| crystal | space group | method | result |
|---|---|---|---|
| InFe₂O₄ | C2/m | DFT-r2SCAN | formation energy -1.64 eV per atom |
| RuMn₂Si | F4̄3m | DFT-r2SCAN | volumetric mass density 7.81 g/cm^3; signed distance to the hull of all other phases (positive above) 58 meV per atom; energy of cohesion 4.72 eV per atom; D(EF) 0.56 per eV per atom |